Calculated properties

formula	method	remark	result
Cl diffusion along the Σ27 (115)[1-10] symmetric tilt grain boundary in fcc Cu	RPBE	the same calculation in r2SCAN missed its lab check	activation energy for diffusion along [1-10] (including any defect formation energy) 0.89 eV; activation energy for diffusion along [55-2] (including any defect formation energy) 1.15 eV; activation energy difference relative to bulk diffusion, along the easiest direction -0.36 eV; difference between grain-boundary and bulk activation energies plus segregation energy (lowest-barrier direction) -0.81 eV
Sb diffusion in bulk fcc Ir	RPBE	the same calculation in r2SCAN missed its lab check	activation energy for diffusion (including any defect formation energy) 3.51 eV
grain-boundary diffusion of Pt along the (10-12)[1-210] symmetric tilt boundary of hcp Ru	DFT-PBEsol	the same calculation in r2SCAN missed its lab check	activation energy for diffusion along [1-210] (including any defect formation energy) 4.15 eV; activation energy for diffusion along [10-1-1] (including any defect formation energy) 4.42 eV; activation energy difference relative to bulk diffusion, along the easiest direction -1.19 eV; difference between grain-boundary and bulk activation energies plus segregation energy (lowest-barrier direction) -1.35 eV